First-principles data

r2SCAN meta-GGA run on amorphous In-Zn oxide (In:Zn = 1:2), O atom (bonded to 1 In and 3 Zn; 3.95 Å from the defect) at an O vacancy (charge 0; the missing O was bonded to 2 In and 2 Zn; nearest metals In at 2.0 Å, Zn at 2.0 Å, Zn at 2.1 Å, In at 2.4 Å and Zn at 3.4 Å) (remark: such values missed their lab check; a learned potential made the glass; it may ionize in a larger cell) finished: ¹⁷O QCC (C_Q) = 1.26 MHz, EFG asymmetry parameter η = 0.70